Simulation summary

- SnGe$_2$O$_6$ (C2/c), hydrogen interstitial: a hydrogen-like model (on r²SCAN's band mass) (remark: a hydrogen-like estimate) donor depth below E$_c$ 0.08 eV, ionisation energy of the defect's deepest level with respect to the closer band edge 0.08 eV
- PdMg$_4$Y (Cmcm): r²SCAN+rVV10 bulk elastic modulus 51 GPa
- Sc$_5$Se$_7$ (P$\bar{1}$): r²SCAN+rVV10 weighted surface energy of the Wulff shape 0.65 J/m2, surface area fraction of the dominant form on the equilibrium crystal shape 28 %, flatness of the equilibrium crystal shape 1.096, elongation of the crystal's equilibrium form 1.08, Wulff crystal sphericity 0.86, energy of formation of a 5 nm nanocrystal -1.836 eV/atom
- (010) TaAg$_2$KSe$_4$ surface (Ama2): r²SCAN+rVV10 valence band maximum below the vacuum level 5.20 eV